BOC(CH3)(CHC(CH3)(O))* → acac* + B* on the Ir(100) surface, acac: acetylacetonate
functional: rev-vdW-DF2
remark: this method missed its lab check; the barrier may be too low, as DFT didn't follow the whole path
barrier height from the adsorbed reactant to the transition state: 1.23 eV

Cl loss from AlCl3* to give AlCl2* and Cl* on the Al-terminated (110) facet of Al3Ti already carrying 17.9 Ti adatoms per nm², A = 1.4 nm²
functional: optB88-vdW//rev-vdW-DF2
remark: the same calculation in rev-vdW-DF2 missed its lab check on clean surfaces' barriers; the surface itself rearranges; the program warned about an electronic state; an adsorbed state may be short-lived; it may split as it lands
barrier height from the adsorbed reactant to the transition state: 0.08 eV

fragmentation of surface-bound Al(CH3)3 into Al(CH3)2 and CH3 adsorbates on Al-terminated Al3Ta(110) after preadsorption of 8.6 × 10¹⁴ Cl atoms/cm², A = 1.4 nm²
functional: r2SCAN+rVV10//rev-vdW-DF2
remark: the same calculation in rev-vdW-DF2 missed its lab check on clean surfaces' barriers; the surface itself rearranges; the layer rearranges into a lower form than its reference; the layer has a lower arrangement that the search missed; counts from the reactant's rearranged layer; the top may be too high, as its layer is in a higher form than the reactant's; may include a further rebuilding of the surface; only an estimate, as no saddle converged
barrier height from the adsorbed reactant to the transition state: 0.73 eV

Cl loss from SiHCl3* to give SiHCl2* and Cl* on the Si-terminated (10-12) facet of TaSi2 already carrying 6.5 I adatoms per nm², A = 1.53 nm²
functional: rev-vdW-DF2
remark: this method missed its lab check on clean surfaces' barriers; the surface itself rearranges; an adsorbed state may be short-lived; the layer rearranges into a higher form than its reference, and a lower one may exist; the search may have missed a lower arrangement of the layer
barrier height from the adsorbed reactant to the transition state: 2.78 eV

reaction Al(acac)(CH3)2* → Al(acac)(CH3)* + CH3* on Al-terminated Ni2Al3(10-11), acac: acetylacetonate
functional: r2SCAN+rVV10//rev-vdW-DF2
remark: the same calculation in rev-vdW-DF2 missed its lab check
barrier height from the adsorbed reactant to the transition state: 0.34 eV
E_a,app (from the gas-phase reactant): -2.62 eV

CH3CCH3* → CH3CCH2* + H*, Al/Cu-terminated η2-CuAl(001), axes b < c < a
functional: optB88-vdW//rev-vdW-DF2
remark: the same calculation in rev-vdW-DF2 missed its lab check
barrier height from the adsorbed reactant to the transition state: 1.06 eV

step CH3NH* → CH3* + NH* on the tetragonal polymorph of MoSi2, (110) facet, Mo/Si-terminated
functional: RPBE//rev-vdW-DF2
barrier height from the adsorbed reactant to the transition state: 1.69 eV

reaction Al(EtCp)Cl2* → Al(EtCp)Cl* + Cl* on Al/Ir-terminated IrAl(110)
functional: r2SCAN+rVV10//rev-vdW-DF2
remark: the same calculation in rev-vdW-DF2 missed its lab check; an adsorbate's ring lies on the surface, and has nearly left its metal
barrier height from the adsorbed reactant to the transition state: 0.46 eV